DFT results

* BiSb3Se6 (Cm): r²SCAN+D3(BJ) (remark: without LO-TO splitting) highest zone-center phonon frequency 206 cm⁻¹
* RaP2O6 (P-31m), on the lattice of RaAs2O6: r²SCAN (remark: without LO-TO splitting) highest zone-center phonon frequency 814 cm⁻¹
* Sr2CuS3 (Immm): r²SCAN (remark: without LO-TO splitting) highest zone-center phonon frequency 321 cm⁻¹
* Ba2CaAl (P4mm): MACE-MPA-0 (machine-learned potential) (remark: without LO-TO splitting) highest zone-center phonon frequency 178 cm⁻¹
* CoSi2Zr2 (C2/m): PET-MAD-S 1.6 (machine-learned potential) (remark: without LO-TO splitting) highest zone-center phonon frequency 410 cm⁻¹
* H2HfSe (Pmn21): PBEsol (remark: without LO-TO splitting) highest zone-center phonon frequency 1409 cm⁻¹
* Hf3Se2 (I4/mmm): LDA (remark: without LO-TO splitting) highest zone-center phonon frequency 203 cm⁻¹
* Co2MnSn3 (Cmmm), biaxial ε_∥ = +2%, (100) plane: PBEsol (remark: without LO-TO splitting) highest zone-center phonon frequency 270 cm⁻¹
* Ni2Pt7 (P-31m), 5 GPa: PET-OMat-S (machine-learned potential) (remark: without LO-TO splitting) highest zone-center phonon frequency 214 cm⁻¹
* MgHfPtZn (F-43m), -0.75% biaxial strain in the (001) plane: r²SCAN (remark: without LO-TO splitting) highest zone-center phonon frequency 275 cm⁻¹
* LuO6SbTi (P312): r²SCAN+D3(BJ) (remark: without LO-TO splitting) highest zone-center phonon frequency 699 cm⁻¹
* MnNb4 (I4/m), biaxial ε_∥ = +3%, (001) plane: PET-MAD-S 1.6 (machine-learned potential) (remark: without LO-TO splitting) highest zone-center phonon frequency 231 cm⁻¹